[HSE06 at r2SCAN's lattice] sapphire (Al2O3), O–Ga complex (O_i–Ga_Al), charge +1, C1 symmetry, local vibrational mode: the only one, mainly a stretch of O-O (remark: its lab check passed, but had no case like this): harmonic wavenumber = 1278 cm-1